Simulation summary

RuCoAl2 in P4/mmm, no. 123, lattice fixed to that of FeCoAl2 | WC | calculated band gap Eg: 0.0 eV
C8H6Te2 in P21/c | HSE06+D3(BJ) | ΔEf: 0.2 eV/atom
SbS2 in C2/m, no. 12 | rev-vdW-DF2 | Hill-averaged shear modulus GH: 11.44 GPa | aggregate Young's modulus Y (VRH): 29.55 GPa | Poisson's ratio νH in the Hill approximation: 0.291
Pd6AuPt in P4/mmm, no. 123 | EAM (force field) | V/N: 15 Å³ per atom
Pd4Au5 in I4/mmm | SevenNet-0 (machine-learned potential) (remark: without LO-TO splitting) | ω_max(Γ): 130 1/cm
tetragonal scheelite BiVO4, (001) in-plane biaxial strain of -0.8% | DFT-HSE06 | electron effective mass: 1.04 m₀
ZnAs2 in Pna21, no. 33 | LAK | electron effective mass: 0.48 m₀; vs lab value: ZnAs2 (monoclinic, P21/c): electron mass = 0.35 m_e
Cu2HgSiSeS2Te in Cm, no. 8, +3% [001] uniaxial strain | SevenNet-l3i5 (machine-learned potential) | V/N: 23 Å³ per atom
CdI2-type SnSe2 | rSCAN | calculated minimum vertical band gap: 1.454 eV; vs lab value: smallest direct gap = 1.97 eV (CdI2 type, single crystal, 77 K, allowed direct transitions, optical absorption edge)
VSn2PtSe8 in P3m1, no. 156 | MS-PBEl | density of states N(E) averaged over approximately EF ± 0.4 eV: 0.327 states/eV per atom | spin polarization ratio near the Fermi energy: 60.52 % | largest atomic spin magnetic moment: 1.787 μ_B
Hf2ZrNbS8 in P3m1, no. 156 | rev-vdW-DF2 | V/N: 21 Å³ per atom
MnAlB in C2/m, no. 12, (001) in-plane biaxial strain of +1.2% | HISS | calculated band gap Eg: 1.0 eV